Compound  Symmetry  Case  Theory  Result
Mg3ZrAu2  Pmc21  (110) surface, 12.1 Å film  HSE06  theoretical band gap 0.0 eV
PtPd₅  P6̄m2  palladium-site silver (site 2 of 3), 1-in-45 replacement  r2SCAN  lattice constant a 2.738 Å; lattice constant c 13.93 Å; mean distance from the doped site to its 12 nearest neighbours 2.785 Å; change in volume per atom 0.227 %
hexagonal LaH₃O₃  -  neutral vacancy on the lanthanum sublattice, 28-atom supercell  mBEEF  net spin moment of the cell 3.001 μB; largest spin moment on one atom 0.371 μB
Fr₃TeSe  P3  selenium-site antimony, 1-in-6 replacement  r2SCAN  theoretical widest gap near the Fermi level 0.768 eV; theoretical gap between filled and empty levels 0.000 eV
Hf2Nb2In  I4/mmm  Zn substituting for In, 1 in 5  r2SCAN  substitution energy 0.2 eV
ZrAuGaSn  Pmmm  -  optPBE-vdW  density of states within about 0.4 eV of the Fermi level 0.454 states/eV per atom
ordered HfSb₀.₂₅As₀.₅P₀.₂₅  P6̄m2  antimony-site indium, 1-in-4 replacement  r²SCAN+SOC  density of states within about 0.4 eV of the Fermi level 0.352 states/eV per atom
stannite Cu₂HgGeTe₄  I4̄2m  -  SevenNet-l3i5 (machine-learned potential)  volume 30 Å³/atom
hexagonal YGaO₃  P6₃cm  gallium-site gold, 1-in-6 replacement  HSE06  lattice constant a 6.113 Å; lattice constant c 11.59 Å; mean distance from the doped site to its 5 nearest neighbours 2.166 Å; change in volume per atom 2.350 %
CrAlSe₃  P2₁/m  nanosheet, number of layers: 1  HISS  ionization potential 6.5 eV
La8As5P  I-4  Sb substituting for As (site 2 of 2), 20% Sb  r2SCAN  density of states within about 0.4 eV of the Fermi level 0.770 states/eV per atom
Nb5WC3  P3m1  Cr substituting for W, 1 in 4  PBEsol  density of states within about 0.4 eV of the Fermi level 0.472 states/eV per atom